Calculated properties

amorphous Si3N4 with 4.3×10¹⁴ cm⁻² NH2 and 4.3×10¹⁴ cm⁻² NH, reaction N-H* + Hf(OtBu)4 → N-Hf(OtBu)3* + tBuOH (Hf(OtBu)4 = tetrakis(tert-butoxo)hafnium), 2.33 nm² of surface per supercell | r²SCAN+rVV10 (remark: one patch of a glass that a learned potential made; the slab has a lower form) | H–O separation at the saddle point for the bond that forms: 1.25 Å | Hf–N separation at the saddle point for the bond that forms: 2.27 Å | d_TS(N–H) of the bond cleaved in the reaction: 1.28 Å | d_TS(Hf–O) of the bond cleaved in the reaction: 2.29 Å | minimum possible magnitude of the transition state's imaginary frequency: 944 cm⁻¹ | zero-point energy of the transition state less that of the separated reactants: 0.01 eV
OH-terminated amorphous SiO2 (4.1 OH nm⁻²), reaction C2H3O2* + H2 → AcOH + H* at a full inhibitor layer of acetic acid (bound by AcOH + OH* → C2H3O2* + H2O; 3.4 per nm²), 1.45 nm² of surface per supercell | r²SCAN+rVV10 (remark: one patch of a glass that a learned potential made; the slab has a lower form) | H–O separation at the saddle point for the bond that forms: 1.13 Å | H–Si separation at the saddle point for the bond that forms: 1.66 Å | H-H distance at the transition state, for a bond that the reaction breaks: 1.08 Å | d_TS(O–Si) of the bond cleaved in the reaction: 1.81 Å | minimum possible magnitude of the transition state's imaginary frequency: 398 cm⁻¹ | zero-point energy of the transition state less that of the separated reactants: 0.16 eV
amorphous Ta2O5 with 4.7 OH per nm², reaction C3H9OSi* + H* → C3H10OSi at a full inhibitor layer of (dimethylamino)trimethylsilane (bound by SiMe3(NMe2) + H* → SiC3H9* + C2H7N; 3.9 per nm²), 1.27 nm² cell | r²SCAN+rVV10 (remark: one patch of a glass that a learned potential made; the slab has a lower form) | H–O separation at the saddle point for the bond that forms: 1.17 Å | d_TS(O–H) of the bond cleaved in the reaction: 1.33 Å | O-Ta interatomic distance at the TS geometry (shorter of two bonds broken in the reaction): 2.30 Å | longer of the two scissile O–Ta bond lengths in the TS geometry: 2.38 Å | minimum possible magnitude of the transition state's imaginary frequency: 1179 cm⁻¹ | zero-point energy change from the reactant state to the transition state: -0.12 eV
amorphous Al2O3 with 7.2 OH per nm², reaction C5H7O2* + H2 → Hacac + H* at a full inhibitor layer of acetylacetone (enol) (bound by Hacac + OH* → C5H7O2* + H2O; 3.6 per nm²), 1.11 nm² cell | r²SCAN+rVV10 (remark: one patch of a glass that a learned potential made; the slab has a lower form) | H–O separation at the saddle point for the bond that forms: 0.99 Å | H–Al separation at the saddle point for the bond that forms: 1.62 Å | H-H distance at the transition state, for a bond that the reaction breaks: 1.71 Å | O-Al interatomic distance at the TS geometry (min. of 3 bonds broken in the reaction): 1.95 Å | longest oxygen–aluminum distance in the transition state among the 3 such bonds broken in the reaction: 3.41 Å | minimum possible magnitude of the transition state's imaginary frequency: 160 cm⁻¹
native oxide of tungsten, modeled as amorphous WO3 with 4.1 OH per nm², reaction pyridine → C5H4N* + H* (by C-H scission), 1.46 nm² of surface per supercell | r²SCAN+rVV10 (remark: one patch of a glass that a learned potential made) | H–O separation at the saddle point for the bond that forms: 1.16 Å | C–W separation at the saddle point for the bond that forms: 2.45 Å | d_TS(C–H) of the bond cleaved in the reaction: 1.46 Å | minimum possible magnitude of the transition state's imaginary frequency: 1126 cm⁻¹